Calculated properties

TiTaGaC (P-3m1), (0001) plane strained biaxially by -3%
functional: DFT (PBEsol)
N(E) within ~0.2 eV of EF: 0.261 states/eV per atom
energy relative to the unstrained structure: 30.33 meV per atom
average in-plane stress (tensile positive): -12.43 GPa

Sc3MoSn2N2 (P3m1)
functional: MACE-MPA-0 (machine-learned potential)
K0: 111 GPa

CaRu2S4O2 (C2)
functional: DFT (LDA)
N(E) within ~0.2 eV of EF: 0.606 states/eV per atom

W3TiC4 (Cmm2)
functional: hybrid DFT (HSE06)
mean atomic volume: 10.3 Å^3/atom